Simulation summary

[transition-state theory on rev-vdW-DF2//r2SCAN+rVV10] TiN(111), with a full layer of O in the places of the next N, and H on one O in three, carrying the product of O-H* + RuCp2 → O-Ru(C5H5)* + CpH, H2 adsorbed, in-plane cell area 0.93 nm² (remark: not checked against measurements): log10 of the rate constant of molecular desorption in s⁻¹ (250 °C) = 13.0, log10 of the rate constant of molecular desorption in s⁻¹ (350 °C) = 13.0, log10 of the rate constant of molecular desorption in s⁻¹ (450 °C) = 13.0
[optB88-vdW//rev-vdW-DF2] SiF3 adsorbed on Mo/Si-terminated tetragonal MoSi2(110) (remark: the same calculation in rev-vdW-DF2 missed its lab check): formation energy (against HF(g), SiH4(g) and H2(g)) = -5.08 eV
[r²SCAN] polar orthorhombic (Pca21) HfO2 with Ce on 3.12% of the cation sites, fully relaxed at zero stress, one Hf31CeO64 special quasirandom structure, uniform switching path that exchanges the polar and spacer layers (remark: not checked against measurements): energy of the reversed state relative to the start, with the dopants left in place = 0.0 meV per formula unit, spontaneous polarization (half the charge switched along c) = 50.9 μC/cm²
[r2SCAN+rVV10] SiMe3Cl adsorbed on bare rutile TiO2(110), coverage 0.87 per nm², reacted: split into SiC3H9 (on O) and Cl (on Ti), 1 Si-Cl bond opened (remark: not checked against measurements; depends on the slab's thickness; other products may be lower): reactive adsorption energy from the gas (negative if exothermic) = -1.74 eV
[RPBE//rev-vdW-DF2] BH2 adsorbed on Mo(110) already carrying 2.9 (CH3)3CN adsorbates per square nanometre, slab cell with a surface area of 1.75 nm² (remark: the same calculation in rev-vdW-DF2 missed its lab check on clean surfaces; the clean surface's cell may differ in width): change in adsorption energy from the clean surface (positive if weaker) = 0.33 eV
[HSE06] monoclinic ZrO2 (space group #14), chromium on the zirconium site, net magnetization 2 μB (q = 0), 3 μB (q = -1) (remark: such values missed their lab check): relaxation energy (charge 0, from the geometry of charge -1) = 1.09 eV, Huang Rhys factor (charge 0, from the geometry of charge -1) = 22, effective phonon energy (charge 0, along the 0/-1 configuration coordinate) = 44 meV, relaxation energy (charge -1, from the geometry of charge 0) = 1.33 eV, Huang Rhys factor (charge -1, from the geometry of charge 0) = 29, effective phonon energy (charge -1, along the 0/-1 configuration coordinate) = 41 meV
[TASK] a stack of Si3N4 on the polar faces of Al0.25Ga0.75N, interface 2, the N face, (000-1), of Al0.25Ga0.75N against Si3N4 (remark: one small model of the interface; the same calculation in HSE06 missed its lab check): valence band offset (VBM of Al0.25Ga0.75N less that of amorphous Si3N4) = -0.58 eV, conduction band offset (CBM of amorphous Si3N4 less that of Al0.25Ga0.75N) = 1.41 eV
[HSE06 (relaxed in HSE06)] oxygen interstitial defect in amorphous In-Ga-Zn oxide of metal composition In:Ga:Zn = 1:1:2, site whose relaxed q = 0 state is a peroxy group, bonds in Å: first O to Ga 1.94, Zn 1.98 and Zn 2.24, second O to Zn 2.09 and 2.22 (remark: a learned potential made the glass; not checked against measurements, and a related check on crystals missed; the RPA puts such levels lower in energy; one site in one model): transition level below conduction band (0/-2) = 1.13 eV